Computed values

Calculations on an In atom (neighbours O at 2.07, 2.10, 2.11, 2.22, 2.25 and 2.57 Å; nearest metal In at 3.05 Å) in amorphous In2O3 (defect-free, quenched sample 6) with r2SCAN (remark: not checked against measurements; a learned potential made the glass) yield an initial-state In 1s core-level binding energy shift relative to the In average in the defect-free film of -0.05 eV. With r2SCAN, we obtain for an In atom (bonded to 6 O; 3.90 Å from the defect) at an O vacancy holding one H (charge +1; as H on metal; the missing O was bonded to 2 In and 1 Ga; nearest metals Ga at 1.7 Å, In at 2.2 Å, In at 2.3 Å, In at 3.6 Å and In at 3.7 Å) in amorphous indium-gallium oxide (1:1 In:Ga) (remark: not checked against measurements; a learned potential made the glass; without the cell's charged background, about 0.2 eV higher per unit of positive charge; with the core hole its sign may differ) an initial-state In 1s core-level binding energy shift relative to the In average in the defect-free film of 0.21 eV and an initial-state indium 1s core-electron binding energy minus that of the same atom without the defect of 0.08 eV. Calculations on an In atom (bonded to 4 O; 3.02 Å from the defect) at interstitial H (charge +1; as a hydroxyl; nearest metals In at 2.5 Å, Zn at 2.5 Å, In at 2.6 Å, In at 2.8 Å and In at 3.0 Å) in amorphous InGaZnO_x (In/Ga/Zn molar ratio 4/1/1) with r2SCAN (remark: not checked against measurements; a learned potential made the glass; without the cell's charged background, about 0.2 eV higher per unit of positive charge; with the core hole its sign may differ) yield an initial-state In 1s core-level binding energy shift relative to the In average in the defect-free film of 0.07 eV and an initial-state indium 1s core-electron binding energy minus that of the same atom without the defect of 0.07 eV. With r2SCAN, we obtain for an In atom (bonded to 5 O; to 6 O without the defect; 2.17 Å from the defect) at an O vacancy (charge 0; the missing O was bonded to 3 In and 1 Zn; nearest metals Zn at 1.7 Å, In at 2.0 Å, In at 2.2 Å, In at 2.8 Å and Zn at 3.0 Å) in amorphous InGaZnO_x (In/Ga/Zn molar ratio 5/1/3) (remark: not checked against measurements; a learned potential made the glass; it may ionize in a larger cell; with the core hole its sign may differ) an initial-state In 1s core-level binding energy shift relative to the In average in the defect-free film of -0.14 eV and an initial-state indium 1s core-electron binding energy minus that of the same atom without the defect of 0.27 eV. With r2SCAN, we obtain for an In atom (bonded to 5 O; 3.72 Å from the defect) at an O vacancy (charge +2; the missing O was bonded to 3 In; nearest metals In at 2.5 Å, In at 2.6 Å, In at 2.6 Å, In at 3.4 Å and In at 3.4 Å) in amorphous indium-zinc oxide (5:1 In:Zn) (remark: not checked against measurements; a learned potential made the glass; without the cell's charged background, about 0.2 eV higher per unit of positive charge; with the core hole its sign may differ) an initial-state In 1s core-level binding energy shift relative to the In average in the defect-free film of 0.27 eV and an initial-state indium 1s core-electron binding energy minus that of the same atom without the defect of 0.37 eV. With r2SCAN, we obtain for an In atom (with a share of the trapped electrons; neighbours O at 2.18, 2.19, 2.20 and 2.30 Å; nearest metal In at 3.03 Å; 1.41 Å from the defect) at an O vacancy with one H 3.4 Å away (charge -1; as H on metal; the missing O was bonded to 1 In, 1 Ga and 2 Zn; the metals nearest to the vacant site are In at 1.4 Å, In at 2.1 Å, In at 2.1 Å, Zn at 3.0 Å and Ga at 3.4 Å) in amorphous InGaZnO_x (In/Ga/Zn molar ratio 4/2/3) (remark: not checked against measurements; a learned potential made the glass; metals trap two of the electrons, and in HSE06 such forms are almost never as stable as charge +1; without the cell's charged background, about 0.2 eV higher per unit of positive charge; with the core hole its sign may differ) an initial-state In 1s core-level binding energy shift relative to the In average in the defect-free film of 0.22 eV and an initial-state indium 1s core-electron binding energy minus that of the same atom without the defect of 0.41 eV. Calculations on an In atom (bonded to 6 O; to 5 O without the defect; 2.65 Å from the defect) at interstitial H (charge +1; as a hydroxyl; nearest metals In at 2.5 Å, In at 2.6 Å, In at 2.8 Å, Ga at 2.9 Å and In at 3.0 Å) in amorphous indium-gallium oxide (2:1 In:Ga) with r2SCAN (remark: not checked against measurements; a learned potential made the glass; includes a lasting rearrangement of the glass; without the cell's charged background, about 0.2 eV higher per unit of positive charge; with the core hole its sign may differ) yield an initial-state In 1s core-level binding energy shift relative to the In average in the defect-free film of -0.16 eV and an initial-state indium 1s core-electron binding energy minus that of the same atom without the defect of 0.00 eV. With r2SCAN, we obtain for an In atom (bonded to 5 O; 3.77 Å from the defect) at an O vacancy with one H 2.1 Å away (charge -1; as H on metal; the missing O was bonded to 1 In and 3 Zn; the metals nearest to the vacant site are Zn at 1.6 Å, Zn at 1.9 Å, In at 2.0 Å, Zn at 2.7 Å and Zn at 3.3 Å) in amorphous InGaZnO_x (In/Ga/Zn molar ratio 3/1/1) (remark: not checked against measurements; a learned potential made the glass; it may ionize in a larger cell; metals trap two of the electrons, and in HSE06 such forms are almost never as stable as charge +1; without the cell's charged background, about 0.2 eV higher per unit of positive charge; with the core hole its sign may differ) an initial-state In 1s core-level binding energy shift relative to the In average in the defect-free film of 0.18 eV and an initial-state indium 1s core-electron binding energy minus that of the same atom without the defect of 0.01 eV. Calculations on an In atom (bonded to 6 O; 3.68 Å from the defect) at an O vacancy (charge +2; the missing O was bonded to 1 In, 1 Ga and 2 Zn; nearest metals Zn at 1.9 Å, Zn at 2.2 Å, Ga at 2.4 Å, In at 2.6 Å and Zn at 3.1 Å) in amorphous InGaZnO_x (In/Ga/Zn molar ratio 5/1/6) with r2SCAN (remark: not checked against measurements; a learned potential made the glass; without the cell's charged background, about 0.2 eV higher per unit of positive charge; with the core hole its sign may differ) yield an initial-state In 1s core-level binding energy shift relative to the In average in the defect-free film of 0.05 eV and an initial-state indium 1s core-electron binding energy minus that of the same atom without the defect of 0.14 eV. Calculations on an In atom (bonded to 5 O; 3.12 Å from the defect) at interstitial H (charge +1; as a hydroxyl; nearest metals Ga at 2.4 Å, Ga at 2.6 Å, In at 2.8 Å, In at 3.1 Å and Zn at 3.3 Å) in amorphous InGaZnO4 with a low mass density of 5.24 g cm⁻³ with r2SCAN (remark: not checked against measurements; a learned potential made the glass; includes a lasting rearrangement of the glass; without the cell's charged background, about 0.2 eV higher per unit of positive charge; with the core hole its sign may differ) yield an initial-state In 1s core-level binding energy shift relative to the In average in the defect-free film of -0.21 eV and an initial-state indium 1s core-electron binding energy minus that of the same atom without the defect of 0.29 eV. With r2SCAN, we obtain for an In atom (neighbours O at 2.10, 2.14, 2.15 and 2.20 Å; H at 1.84 Å; nearest metal Zn at 3.00 Å; 1.84 Å from the defect) at interstitial H (charge -1; as H on metal; nearest metals In at 1.8 Å, Ga at 1.9 Å, Zn at 2.5 Å, Zn at 3.2 Å and In at 3.3 Å) in amorphous InGaZnO_x (In/Ga/Zn molar ratio 2/1/3) (remark: not checked against measurements; a learned potential made the glass; usually not the lowest form at this charge; includes a lasting rearrangement of the glass; without the cell's charged background, about 0.2 eV higher per unit of positive charge; with the core hole its sign may differ) an initial-state In 1s core-level binding energy shift relative to the In average in the defect-free film of 0.19 eV and an initial-state indium 1s core-electron binding energy minus that of the same atom without the defect of 0.14 eV. Calculations on an In atom (neighbours O at 2.03, 2.07, 2.14, 2.21 and 2.28 Å; nearest metal In at 3.08 Å; 2.16 Å from the defect) at an O vacancy (charge +2; the missing O was bonded to 4 In; nearest metals In at 2.1 Å, In at 2.2 Å, In at 2.5 Å, In at 2.6 Å and Zn at 3.4 Å) in amorphous InGaZnO_x (In/Ga/Zn molar ratio 10/1/1) with r2SCAN (remark: not checked against measurements; a learned potential made the glass; without the cell's charged background, about 0.2 eV higher per unit of positive charge; with the core hole its sign may differ) yield an initial-state In 1s core-level binding energy shift relative to the In average in the defect-free film of 0.39 eV and an initial-state indium 1s core-electron binding energy minus that of the same atom without the defect of 0.33 eV. Calculations on an In atom (bonded to 5 O; to 6 O without the defect; 3.88 Å from the defect) at an O vacancy (charge +2; the missing O was bonded to 1 In, 1 Ga and 1 Zn; nearest metals Ga at 2.1 Å, Zn at 2.1 Å, In at 2.2 Å, Ga at 3.1 Å and Ga at 3.3 Å) in amorphous InGaZnO_x (In/Ga/Zn molar ratio 3/2/1) with r2SCAN (remark: not checked against measurements; a learned potential made the glass; without the cell's charged background, about 0.2 eV higher per unit of positive charge; with the core hole its sign may differ) yield an initial-state In 1s core-level binding energy shift relative to the In average in the defect-free film of 0.47 eV and an initial-state indium 1s core-electron binding energy minus that of the same atom without the defect of 0.44 eV. Calculations on an In atom (with a share of the trapped electrons; neighbours O at 2.06, 2.12, 2.36 and 2.36 Å; nearest metal Ga at 2.60 Å; 3.05 Å from the defect) at interstitial H (charge -1; as a hydroxyl; nearest metals Ga at 2.5 Å, Ga at 2.6 Å, In at 2.8 Å, In at 3.0 Å and In at 3.1 Å) in amorphous In-Ga oxide (In:Ga = 1:2) with r2SCAN (remark: not checked against measurements; a learned potential made the glass; metals trap two of the electrons, and in HSE06 such forms are almost never as stable as charge +1; includes a lasting rearrangement of the glass; without the cell's charged background, about 0.2 eV higher per unit of positive charge; with the core hole its sign may differ) yield an initial-state In 1s core-level binding energy shift relative to the In average in the defect-free film of 0.15 eV and an initial-state indium 1s core-electron binding energy minus that of the same atom without the defect of 0.36 eV. Calculations on an In atom (bonded to 6 O; to 5 O without the defect; 3.80 Å from the defect) at an O vacancy (charge 0; the missing O was bonded to 4 In; nearest metals In at 1.4 Å, In at 2.0 Å, In at 2.4 Å, In at 2.5 Å and Zn at 3.3 Å) in amorphous indium-zinc oxide (1:1 In:Zn) with r2SCAN (remark: not checked against measurements; a learned potential made the glass; with the core hole its sign may differ) yield an initial-state In 1s core-level binding energy shift relative to the In average in the defect-free film of -0.05 eV and an initial-state indium 1s core-electron binding energy minus that of the same atom without the defect of 0.04 eV. Calculations on an In atom (bonded to 6 O; 3.37 Å from the defect) at interstitial H (charge +1; as a hydroxyl; nearest metals Zn at 2.4 Å, Zn at 2.5 Å, Zn at 2.6 Å, Zn at 2.7 Å and In at 2.7 Å) in amorphous indium-zinc oxide (1:2 In:Zn) with r2SCAN (remark: not checked against measurements; a learned potential made the glass; without the cell's charged background, about 0.2 eV higher per unit of positive charge; with the core hole its sign may differ) yield an initial-state In 1s core-level binding energy shift relative to the In average in the defect-free film of -0.30 eV and an initial-state indium 1s core-electron binding energy minus that of the same atom without the defect of 0.01 eV. Calculations on an In atom (bonded to 5 O; 3.56 Å from the defect) at an O vacancy holding one H (charge -1; as H on metal; the missing O was bonded to 2 In and 2 Zn; nearest metals Zn at 1.8 Å, In at 1.8 Å, Zn at 2.3 Å, In at 2.3 Å and Zn at 3.3 Å) in amorphous In-Zn oxide (In:Zn = 2:1) with r2SCAN (remark: not checked against measurements; a learned potential made the glass; the structure isn't a minimum in HSE06; it may ionize in a larger cell; metals trap two of the electrons, and in HSE06 such forms are almost never as stable as charge +1; without the cell's charged background, about 0.2 eV higher per unit of positive charge; with the core hole its sign may differ) yield an initial-state In 1s core-level binding energy shift relative to the In average in the defect-free film of -0.48 eV and an initial-state indium 1s core-electron binding energy minus that of the same atom without the defect of 0.03 eV. Calculations on an In atom (bonded to 6 O; 3.41 Å from the defect) at an O vacancy holding two H (charge 0; as two H on metals; the missing O was bonded to 2 In and 2 Ga; nearest metals Ga at 2.2 Å, In at 2.3 Å, In at 2.4 Å, Ga at 2.5 Å and In at 3.4 Å) in amorphous InGaZnO_x (In/Ga/Zn molar ratio 2/3/1) with r2SCAN (remark: not checked against measurements; a learned potential made the glass; with the core hole its sign may differ) yield an initial-state In 1s core-level binding energy shift relative to the In average in the defect-free film of 0.51 eV and an initial-state indium 1s core-electron binding energy minus that of the same atom without the defect of -0.15 eV. With r2SCAN, we obtain for an In atom (with a share of the trapped electrons; neighbours O at 2.10, 2.13, 2.17 and 2.20 Å; nearest metal Ga at 3.12 Å; 1.85 Å from the defect) at an O vacancy (charge 0; the missing O was bonded to 4 In; nearest metals In at 1.8 Å, In at 2.0 Å, In at 2.4 Å, In at 2.6 Å and In at 3.3 Å) in amorphous indium-gallium oxide (3:1 In:Ga) (remark: not checked against measurements; a learned potential made the glass; it may ionize in a larger cell; with the core hole its sign may differ) an initial-state In 1s core-level binding energy shift relative to the In average in the defect-free film of 0.15 eV and an initial-state indium 1s core-electron binding energy minus that of the same atom without the defect of 0.47 eV. With r2SCAN, we obtain for an In atom (bonded to 6 O; 3.84 Å from the defect) at an O vacancy with one H 2.5 Å away (charge +1; as H on metal; the missing O was bonded to 3 Ga; the metals nearest to the vacant site are Ga at 1.8 Å, Ga at 2.2 Å, Ga at 2.3 Å, Zn at 2.8 Å and Ga at 3.1 Å) in amorphous InGaZnO_x (In/Ga/Zn molar ratio 1/4/1) (remark: not checked against measurements; a learned potential made the glass; without the cell's charged background, about 0.2 eV higher per unit of positive charge; with the core hole its sign may differ) an initial-state In 1s core-level binding energy shift relative to the In average in the defect-free film of -0.39 eV and an initial-state indium 1s core-electron binding energy minus that of the same atom without the defect of -0.25 eV. With r2SCAN, we obtain for an In atom (bonded to 5 O; 3.23 Å from the defect) at interstitial H (charge -1; as H on metal; nearest metals Zn at 1.7 Å, Zn at 1.7 Å, In at 3.2 Å, In at 3.2 Å and Zn at 3.5 Å) in amorphous InGaZnO_x (In/Ga/Zn molar ratio 2/1/2) (remark: not checked against measurements; a learned potential made the glass; usually not the lowest form at this charge; without the cell's charged background, about 0.2 eV higher per unit of positive charge; with the core hole its sign may differ) an initial-state In 1s core-level binding energy shift relative to the In average in the defect-free film of 0.21 eV and an initial-state indium 1s core-electron binding energy minus that of the same atom without the defect of 0.11 eV.